r²SCAN predicts that the (100) surface of VSbO5 in C2/c (ending in O over O and VSbO) has a filled surface states above valence top of 0.14 eV and a tensile surface stress averaged over directions of 0.5 N/m. r²SCAN predicts that the (102) surface of chalcopyrite AgGaS2 in I-42d (ending in S over Ag2Ga2S2) has a filled surface states above valence top of 0.28 eV and a tensile surface stress averaged over directions of 0.2 N/m. r²SCAN gives the (102) facet of chalcopyrite AlCuSe₂ (top layer AlCuSe2, then AlCuSe2) a filled surface states above valence top of 0.21 eV, an empty surface states below conduction bottom of 0.40 eV and a tensile surface stress averaged over directions of 0.5 N/m. r²SCAN gives the (001) surface of GdTaO4 in P2/c (ending in O over O and GdTa) a filled surface states above valence top of 0.38 eV, an empty surface states below conduction bottom of 0.14 eV and a tensile surface stress averaged over directions of 3.1 N/m. r²SCAN+U predicts that the (101) facet of orthorhombic K₂MnNaO₄ in Fddd (top layer K, then Na) has a filled surface states above valence top of 0.10 eV and a tensile surface stress averaged over directions of -0.1 N/m. r²SCAN gives the (010) surface of BaZn(CN2)2 in Pbca (ending in N over Ba) a filled surface states above valence top of 0.31 eV, an empty surface states below conduction bottom of 0.65 eV and a tensile surface stress averaged over directions of -0.8 N/m. r²SCAN+U predicts that the (100) facet of tetragonal HfO₄V in I4₁md (top layer O, then O and Hf₂V₂O₄) has a filled surface states above valence top of 0.49 eV and a tensile surface stress averaged over directions of 1.0 N/m. r²SCAN predicts that the (213̄0) facet of hexagonal Li₈O₆Si in P6₃cm (top layer LiO (out of Li₂O), then LiO (out of Li₂O), Li (out of Li₂O), Li₃O₃, Li (out of Li₂O) and Li) has a filled surface states above valence top of 0.55 eV, an empty surface states below conduction bottom of 1.85 eV and a tensile surface stress averaged over directions of 0.6 N/m.